DFT results

[ωB97M-V/SMD//B3LYP-D4] aqueous etch step in which HF breaks the Si-N bond of SiF2-NH in silicon nitride modeled as the ring cluster SiF2NH(SiH2NH)2, associative pathway, 3 additional explicit waters, etchant concentration 1 mol/L (remark: this method missed its lab check; ωB97M-V's Si-N barriers are far below those from measured etch rates): Gibbs energy barrier at 25 °C (largest rise from the reactants or any minimum reached first) = 49.2 kJ/mol, log10 of the Eyring rate per bond in s⁻¹ (25 °C, 1 mol/L of etchant) = 4.2, log10 of the second-order Eyring rate constant per bond in L mol⁻¹ s⁻¹ (25 °C, dilute limit) = 4.2
[ωB97M-V//ωB97X-D3(BJ)] gaseous (CH3)2CHNCHNH (remark: not checked against measurements): adiabatic electron affinity = 1.90 eV
[HSE06 on r2SCAN geometries] In-Ga-Zn oxide (amorphous, 3:1:1 metal atomic ratio), H atom (neighbours Zn at 1.70 Å (which has 3 O), Zn at 1.87 Å (4 O); nearest O at 2.67 and 2.73 Å) at an O vacancy holding two H (charge 0; as two H on metals; the missing O was bonded to 1 In and 3 Zn; nearest metals Zn at 1.9 Å, Zn at 2.1 Å, In at 2.1 Å, Zn at 2.8 Å and Zn at 3.3 Å) (remark: such values missed their lab check, which had only other elements; a learned potential made the glass): quadrupole coupling C_Q of ²H = 0.063 MHz, field-gradient asymmetry η = 0.15
[HSE] V_O in a-InGaZnO4 (cooling rate 270 K/ps), mean over 5 sites with 1 In + 1 Ga + 2 Zn around the O site, Fermi level at the conduction band minimum, against ½O2 (remark: a learned potential made the glass; not checked against measurements; some of its traps are shallow in r2SCAN, and may ionise in a larger cell): formation energy (charge 0) = 3.85 eV
[TASK on r2SCAN geometries] Tl-doped In2O3 (Ia-3, 6.25% of In sites substituted, 1.9×10²¹ cm⁻³), ordered neutral dopants, site CN = 6 (O neighbors), undoped-host lattice (r2SCAN), site sym. 2, w/o SOC (remark: the same calculation in HSE06 missed its lab check; another form is close in energy, and other methods may prefer it; other states lie between the host-like edges): computed change in the band gap on doping (between the host-like band edges) = -0.240 eV
[HSE06 (partly with r2SCAN force constants) + T-matrix and Boltzmann transport] rutile SnO2 (P42/mnm), Y on Sn's site, charge -1, no free-carrier scattering, 1e20 defects/cm³, averaged over directions (remark: the same calculation in r2SCAN missed its lab check on dopants that give free carriers; the defect's scattering is probably a little low): lattice thermal conductivity at 300 K (with only the defect's force-constant change) = 39.8 W/(m K)
[CCSD(T)//ωB97X-D3(BJ)] the gas-phase dissociative electron attachment e⁻ + La(OMe) → La⁻ + OCH3 (remark: not checked against measurements; an atom's spin-orbit lowering may be too small): thermochemical threshold energy at 0 K = 4.65 eV
[transition-state theory on rev-vdW-DF2//r2SCAN+rVV10] clean (110) surface of molybdenum, MoCl5 adsorbed on a full inhibitor layer of methanethiol (bound by MeSH → CH3S* + ½ H2; 7.8 per nm²), in-plane cell area 1.54 nm² (remark: not checked against measurements; each molecule is taken to wait as the bound ion; the adsorbed precursor is ionized, so this holds only at about one per cell; with estimated vibrations): Arrhenius activation energy of molecular desorption (400 °C) = 1.91 eV, log10 of the rate constant of molecular desorption in s⁻¹ (250 °C) = -1.6, log10 of the rate constant of molecular desorption in s⁻¹ (400 °C) = 2.6, log10 of the rate constant of molecular desorption in s⁻¹ (550 °C) = 5.1
[PBE0-D3(BJ)] gaseous PCl2Br: dipole moment = 0.45 D, HOMO energy = -8.08 eV, computed HOMO-LUMO gap = 6.26 eV, zero-point energy = 11.8 kJ/mol, standard entropy at 298 K = 333 J/(mol K), harmonic wavenumber of the strongest infrared band = 508 cm-1
[scalar-relativistic Hartree-Fock] free pair of neutral aluminum and argon atoms, energy: CM frame, scattering: classical, potential: repulsive part, state: lowest found (remark: not checked against measurements): momentum-transfer cross section (at 100 eV) = 3.32 Å², momentum-transfer cross section (at 300 eV) = 1.69 Å², momentum-transfer cross section (at 1000 eV) = 0.740 Å², momentum-transfer cross section (at 3000 eV) = 0.306 Å²
[rev-vdW-DF2//r2SCAN+rVV10] Ge(111), with one Cl on each top Ge atom, etch step (*Ge)3GeCl + HCl(g) → (*Ge)2GeCl2 + *GeH (HCl breaking the Ge-Ge back bond), 1.25 nm² cell (remark: not checked against measurements): adsorption energy before reaction (negative if bound) = -0.13 eV, reaction energy (from the separated reactants to the product) = 1.18 eV
[DD-PBE0 on HSE06 geometries] α-quartz SiO2 (P3221), C on O's site, charge -1, spin 1/2, about C1 symmetry, nucleus: O with 2 Si at 1.59 to 1.64 Å, 2.81 Å from the atom with the most spin: isotropic ¹⁷O hyperfine coupling a = -5.59 MHz, axial ¹⁷O hyperfine coupling b (A∥ = a + 2b) = -1.11 MHz, quadrupole coupling eQVzz/h of ¹⁷O = -5.32 MHz, net spin on the atom (in its Voronoi cell) = 0.006 electrons
[transition-state theory on optB88-vdW//r2SCAN+rVV10] bare Cu(111), reaction [C5HF6O2]* + Hf(NMe2)4 → NMe2* + [C5HF6O2]Hf(NMe2)3* (Hf(NMe2)4 = tetrakis(dimethylamido)hafnium) at a full inhibitor layer of hexafluoroacetylacetone (enol) (bound by Hhfac → C5HO2F6* + ½ H2; 2.7 per nm²), 1.48 nm² cell, gas at 10 Pa (remark: not checked against measurements; from a constrained structure, not a true saddle; with estimated vibrations): log10 of the rate constant of the reaction from the adsorbed state in s⁻¹ (250 °C) = -4.4
[HISS] monoclinic ZrO2, Te(O), O sublattice position coordinated by 3 Zr atoms, mean separation 2.09 Å, total spin magnetization 1 μB (charge state +3), 0 μB (charge state +2), metastable state of the +3 defect (remark: it has rearranged away from the named sites; one charge is never the lowest (negative U); this method missed its lab check): transition level above valence band (+3/+2) = 2.46 eV, transition level below conduction band (+3/+2) = 3.68 eV
[harmonic transition-state theory on RPBE//rev-vdW-DF2] reaction Ru(cymene)(chd)* → Ru(cymene)* + chd* on Ru(0001) precovered with 5.0 H per nm², 1.59 nm² cell, chd: 1,3-cyclohexadiene, cymene: p-cymene (remark: the search may have missed a lower arrangement of the layer; the path may rise further; only an estimate, as no saddle converged; may be too fast, as any rise to the separated fragments isn't counted; the reactant is unbound in this method, so this means little): log10 of the forward rate constant in s⁻¹ (200 °C) = 2.8, log10 of the forward rate constant in s⁻¹ (300 °C) = 4.5, log10 of the forward rate constant in s⁻¹ (400 °C) = 5.7
[r2SCAN+rVV10//rev-vdW-DF2] solid Y(C5Me5)2(C6H8N) (C6H8N has SMILES Cc1ccc(C)[n-]1), molecular solid, space group: P21/c, formula units per primitive cell: 4 (remark: the same calculation in rev-vdW-DF2 missed its lab check on differences between like compounds): static sublimation energy (no vibrations) = 157.3 kJ/mol, sublimation enthalpy at 298 K (estimated as the static energy minus 2RT) = 152.3 kJ/mol